Calculated properties

Calculations on alpha-B$_6$O (at a pressure of 2 GPa) with r2SCAN meta-GGA yield a volumetric strain of -0.840 %.
With r2SCAN meta-GGA, we obtain for In2AlAs2Sb in I-4m2 (at 3 GPa) a volumetric strain of -4.621 %.
With r2SCAN meta-GGA, we obtain for rhombohedral Na$_3$HgF$_6$ in R3 (at a pressure of 16 GPa) a volumetric strain of -22.06 %.
With r2SCAN meta-GGA, we obtain for tetragonal Mg$_2$Zn$_3$O$_5$ in I-4m2 (at a pressure of 6 GPa) a volumetric strain of -3.832 %.
With r2SCAN meta-GGA, we obtain for tetragonal MgZn$_2$S$_3$ in I-4m2 (at a pressure of 2 GPa) a volumetric strain of -2.551 %.
Calculations on rhombohedral In$_5$NP$_2$As$_2$ in R3m (at a pressure of 3 GPa) with r2SCAN meta-GGA yield a volumetric strain of -3.925 %.
With r2SCAN meta-GGA, we obtain for orthorhombic Bi$_2$WO$_6$ in Aea2 (at a pressure of 6 GPa) a volumetric strain of -6.651 %.
With r2SCAN+D3(BJ), we obtain for tetragonal Ti$_4$SnGeAs$_2$Te$_4$ in I-42m (at a pressure of 4.5 GPa) a volumetric strain of -4.230 %.
With rev-vdW-DF2, we obtain for WSTe in R3m (at 1 GPa) a volumetric strain of -2.089 %.
Calculations on trigonal AlSiCN in P3m1 (at a pressure of 4 GPa) with r2SCAN meta-GGA yield a volumetric strain of -1.763 %.
Calculations on tetragonal ZrNi$_2$Si$_2$ in I4/mmm (at a pressure of 7.5 GPa) with GGA-PBEsol yield a volumetric strain of -3.688 %.
With HSE06+D3, we obtain for trigonal InGaSe$_2$ in P3m1 (at a pressure of 0.5 GPa) a volumetric strain of -2.301 %.
With GGA-PBEsol, we obtain for tetragonal Ba$_3$Ti$_2$S$_7$ in I4/mmm (at a pressure of 1 GPa) a volumetric strain of -1.419 %.
Calculations on trigonal Cs$_2$PbF$_6$ in P-3m1 (at a pressure of 4.5 GPa) with r2SCAN meta-GGA yield a volumetric strain of -11.83 %.
With r2SCAN meta-GGA, we obtain for rhombohedral TiSiC$_2$ in R3m (at a pressure of 1.5 GPa) a volumetric strain of -0.768 %.
Calculations on wurtsalt ZnZrN$_2$ in P3m1 (at a pressure of 10 GPa) with r2SCAN meta-GGA yield a volumetric strain of -4.589 %.
With HSE06+D3, we obtain for trigonal AsSeCl in P3m1 (at a pressure of 2 GPa) a volumetric strain of -7.074 %.
With r2SCAN meta-GGA, we obtain for tetragonal Nb$_2$Pt in I4/mcm (at a pressure of 6 GPa) a volumetric strain of -2.526 %.
Calculations on tetragonal GaAlN$_2$ in P4/nmm (at a pressure of 2.5 GPa) with r2SCAN meta-GGA yield a volumetric strain of -0.936 %.
Calculations on trigonal LaYCN$_2$O$_2$ in P3m1 (at a pressure of 5 GPa) with HSE06 hybrid DFT yield a volumetric strain of -3.908 %.
Calculations on tetragonal HgZnTe$_2$ in I-42d (at a pressure of 1.5 GPa) with HSE06 hybrid DFT yield a volumetric strain of -3.118 %.
With r2SCAN meta-GGA, we obtain for rhombohedral Pd$_2$CuSn$_4$ in R-3m (at a pressure of 4 GPa) a volumetric strain of -3.844 %.
With HSE06 hybrid DFT, we obtain for Sn3NO4F3 in R3 (at 10 GPa) (remark: doubtful: two programs disagree under PBEsol) a volumetric strain of -28.16 %.
Calculations on tetragonal Ba$_4$Hf$_3$O$_{10}$ in I4/mmm (at a pressure of 8 GPa) with r2SCAN meta-GGA yield a volumetric strain of -4.830 %.
Calculations on rhombohedral ZnSiN$_2$ in R3m (at a pressure of 10 GPa) with r2SCAN+D3(BJ) yield a volumetric strain of -4.474 %.
Calculations on rhombohedral SrMg$_2$TeO$_6$ in R-3 (at a pressure of 5 GPa) with r2SCAN meta-GGA yield a volumetric strain of -3.432 %.
Calculations on hexagonal AgCuGa$_2$O$_4$ in P-6m2 (at a pressure of 4.5 GPa) with HSE06 hybrid DFT yield a volumetric strain of -2.669 %.
Calculations on tetragonal MgGa$_2$SiN$_4$ in I-42m (at a pressure of 9 GPa) with r2SCAN meta-GGA yield a volumetric strain of -4.168 %.
With r2SCAN meta-GGA, we obtain for trigonal Ga$_2$AsSb in P3m1 (at a pressure of 4 GPa) a volumetric strain of -5.724 %.
With r2SCAN+rVV10, we obtain for β-KrF$_2$ (at a pressure of 0.5 GPa) a volumetric strain of -2.674 %.
Calculations on tetragonal La$_2$Ru$_2$GeSi in P4mm (at a pressure of 6 GPa) with r2SCAN meta-GGA yield a volumetric strain of -6.830 %.
With HSE06 hybrid DFT, we obtain for hexagonal AuCuGa$_2$O$_4$ in P-6m2 (at a pressure of 4 GPa) a volumetric strain of -2.256 %.